Computed values

AgCuGa2SeSTe2 [P1] / optB88-vdW+U (remark: doubtful: it includes the strain energy of another functional's geometry) / formation energy referenced to the C2 phases of AgCuGa2Se2Te2 and AgCuGa2S2Te2: -1.007 meV atom⁻¹